Calculated properties

According to r²SCAN+rVV10, a surface O atom (bonded to Si, and to Si of the adsorbate; 0.1 Å below the adsorbate-free surface's top heavy atom; one of 2 alike) beside the adsorbed product of the step O-H* + O-SiCl3* → (O)2SiCl2* + HCl (earlier: SiCl4 binds at O-H and loses Cl as HCl) on (101) surface of α-cristobalite SiO2 with a single-silanol density of 4.9 nm⁻² (coverage 0.61 per nm²) (remark: the product may have lower forms) has a bond length d(O-Si) of 1.64 angstrom and an O–Si bond length to the adsorbate of 1.62 angstrom. At the r²SCAN+rVV10 level, a surface O atom (bonded to Si, and to Hf of the adsorbate; 0.2 Å above the adsorbate-free surface's top heavy atom) beside reacted Hf(NEt2)4 (turned into C16H41HfN4 (with H from the slab, on O)) on OH/H-terminated Si(100)-(2×1) (one of each per dimer, all OH on the same side of the dimer row) (coverage 0.42 per nm²) (remark: the surface is metastable, as it has a lower form; other products may be lower) shows a bond length d(O-Si) of 1.62 angstrom and an O–Hf bond length to the adsorbate of 2.08 angstrom.